{"compound": "C₂H₁₂Ga₂N₂", "space_group": "P2₁/c, No. 14", "method": "HSE06+D3", "minimum first-shell coordination distance d_min of N [Å]": 1.019, "distance from nitrogen to the furthest atom in its first coordination sphere [Å]": 1.019}
{"compound": "Al₄Ti₅", "space_group": "P6₃/mcm, No. 193", "method": "HSE06", "ΔE_f [eV atom⁻¹]": -0.4}
{"compound": "Ba2CdH6", "space_group": "I4/mmm", "method": "MS2", "V/N [Å3/atom]": 15}
{"compound": "NaRbTe₂Zn", "space_group": "C2/c, No. 15", "method": "AM05", "V/N [Å3/atom]": 35}
{"compound": "AgCu₅Ni₂", "space_group": "I4/mmm, No. 139", "method": "EAM (force field)", "lowest zone-centre optic mode frequency (negative when imaginary) [cm^-1]": 83.48}
{"compound": "MnRu₂Y₂", "space_group": "Immm, No. 71", "method": "MACE-MPA-0 (machine-learned potential)", "remark": "without LO-TO splitting", "highest phonon wavenumber at q = 0 (without LO–TO splitting) [cm^-1]": 183}
{"compound": "Si2CP4", "space_group": "Aea2", "system": "+3.6% shear strain between [010] and [100]", "method": "sX-LDA", "calculated minimum direct band gap [eV]": 0.929}
{"compound": "C₃GeSi₃", "space_group": "R3m, No. 160", "system": "at 5 GPa", "method": "r2SCAN", "electronic density of states near the Fermi level (within about 0.4 eV) [states/eV per atom]": 0.173}
{"compound": "GeSiV₆", "space_group": "Pm3̄, No. 200", "system": "at 6 GPa", "method": "PBEsol", "remark": "doubtful: two programs disagree under PBEsol", "refractive index n (λ = 589 nm)": 3.358, "imaginary refractive index (589 nm)": 3.440, "imaginary refractive index (193 nm)": 2.079}
{"compound": "Al₃GaIr₄Rh₄Zn₄", "space_group": "P4̄2m, No. 111", "method": "PBEsol", "V/N [Å3/atom]": 13}
{"compound": "gallium monoselenide (GaSe)", "space_group": "Fm3̄m, No. 225", "method": "M06-SX", "calculated energy gap [eV]": 0.0, "measured": "GaSe (phase not stated): band gap 2.02 eV"}
{"compound": "GdSn3", "space_group": "Pm-3m", "method": "LDA", "remark": "not the ground state; doubtful", "electron spin polarization in an energy window around E_F [%]": -39.05}
{"compound": "At₃P", "space_group": "R3̄, No. 148", "method": "rev-vdW-DF2", "remark": "doubtful: the cell may not be fully relaxed", "mean NN distance [Å]": 2.769, "minimum first-shell coordination distance d_min of P [Å]": 2.769, "distance from phosphorus to the furthest atom in its first coordination sphere [Å]": 3.067}
{"compound": "Al₃Ga₄N₄P₃", "space_group": "Imm2, No. 44", "method": "LDA", "remark": "doubtful", "electronic density of states near the Fermi level (within about 0.4 eV) [states/eV per atom]": 0.076}
{"compound": "C10H7F2N3O", "space_group": "P-1", "system": "at 1 GPa", "method": "rVV10", "calculated minimum direct band gap [eV]": 2.950}
{"compound": "SnTiTe4", "space_group": "P2/m", "method": "PBEsol+DMFT", "highest long-lived on-site d-electron moment in the paramagnetic (PM) phase [μB]": 0.092, "largest instantaneous d-electron local moment [μB]": 1.527, "quasiparticle mass enhancement": 1.052}
{"compound": "C28H12F4N4O2S2", "space_group": "P-1", "system": "at 1 GPa", "method": "HSE06+D3(BJ)", "remark": "doubtful", "directional harmonic mean hole mass ⟨1/m_h*⟩⁻¹ [m_0]": 1.215}
{"compound": "Ni2AuZn", "space_group": "P4/mmm", "system": "at 2.5 GPa", "method": "HSE06", "remark": "doubtful: the cell isn't fully relaxed", "calculated energy gap [eV]": 0.0}
{"compound": "ScTaCo", "space_group": "P4/nbm", "method": "PBEsol", "electronic density of states near the Fermi level (within about 0.4 eV) [states/eV per atom]": 1.121, "G_Hill [GPa]": 25.37, "Young's modulus (Voigt–Reuss–Hill average) [GPa]": 71.86, "elastic stiffness coefficient c11 [GPa]": 200.1, "elastic stiffness coefficient c12 [GPa]": 149.1, "elastic stiffness coefficient c13 [GPa]": 94.63}
{"compound": "B4 magnesium monosulfide", "system": "started as wurtzite", "method": "r2SCAN", "elastic stiffness coefficient c33 [GPa]": 89.08, "elastic stiffness coefficient c44 [GPa]": 20.18, "energy difference ΔE with respect to the P63mc phase [meV per atom]": -7.89, "Poisson's ratio from the Hill-averaged bulk and shear moduli": 0.344, "longitudinal wave velocity of the polycrystalline aggregate [km s⁻¹]": 6.556, "aggregate shear-wave velocity V_S [km s⁻¹]": 3.195}
{"compound": "TiSn2O6", "space_group": "P-31m", "method": "rigid-ion Morse (force field)", "V/N [Å3/atom]": 11}
{"compound": "BrCa₂CoO₃", "space_group": "P4/nmm, No. 129", "method": "r2SCAN", "directional harmonic mean hole mass ⟨1/m_h*⟩⁻¹ [m_0]": 4.916}
{"compound": "indium(II) selenide (InSe)", "space_group": "C2/m, No. 12", "system": "-0.5% biaxial strain in the (100) plane", "method": "TASK", "effective mass of electrons [m_0]": 0.27, "measured": "unstrained InSe (phase not stated): electron mass 0.143 m_e"}
{"compound": "ZrPt5Ag2", "space_group": "I4/mmm", "method": "MACE-MPA-0 (machine-learned potential)", "lowest zone-centre optic mode frequency (negative when imaginary) [cm^-1]": 67.27}
{"compound": "InAlW2O8", "space_group": "P-3m1", "method": "rSCAN", "calculated energy gap [eV]": 4.5}
{"compound": "HgPbSe₂", "space_group": "Pnma, No. 62", "method": "PBEsol", "directional harmonic mean hole mass ⟨1/m_h*⟩⁻¹ [m_0]": 0.347, "energy difference ΔE with respect to the P3m1 phase [meV per atom]": -0.35}
{"compound": "TiW₈", "space_group": "I4/mmm, No. 139", "method": "MACE-MPA-0 (machine-learned potential)", "ΔE_f [eV atom⁻¹]": -0.1}
{"compound": "Hg₄STe₃", "space_group": "P4̄3m, No. 215", "system": "+1.5% biaxial strain in the (001) plane", "method": "HSE06", "calculated energy gap [eV]": 0.0}
{"compound": "Pt₈S₇Se", "space_group": "P1, No. 1", "method": "r2SCAN", "V/N [Å3/atom]": 18}
{"compound": "IrCu3Al6", "space_group": "P3m1", "method": "SCAN", "remark": "doubtful: it includes the strain energy of another functional's geometry", "ΔE_f [eV atom⁻¹]": -0.5}
{"compound": "Al₃As₃InP", "space_group": "Amm2, No. 38", "method": "SevenNet-l3i5 (machine-learned potential)", "ΔE_f [eV atom⁻¹]": -0.4}
{"compound": "MgPtAu6", "space_group": "I4/mmm", "method": "MACE-MPA-0 (machine-learned potential)", "G_Hill [GPa]": 28.56, "Young's modulus (Voigt–Reuss–Hill average) [GPa]": 79.84, "elastic stiffness coefficient c11 [GPa]": 158.2, "elastic stiffness coefficient c12 [GPa]": 117.9, "elastic stiffness coefficient c13 [GPa]": 116.3, "elastic stiffness coefficient c33 [GPa]": 153.2}